Computed values

* Ca2MgCdSi4O12 [C2, monoclinic]: DFT (PBEsol) (remark: doubtful: it includes the strain energy of another functional's geometry) formation energy referenced to the C2/c phases of CaMgSi2O6 and CaCdSi2O6 5.036 meV atom⁻¹